DFT results

interstitial Si near the interface of SiO2 on Si3N4, 2.4 Å into the amorphous Si3N4 from interface 1, bonded to 2 N + 1 O + 1 Si at charge +2, bonded to 2 N + 1 Si at charge -2; HISS (remark: one site in one model; includes a wider rearrangement of the stack; the defect moves or rebonds away from this site; the same calculation in HSE06 missed its lab check); (+1/0) charge transition level above the a-Si₃N₄ VBM: 2.07 eV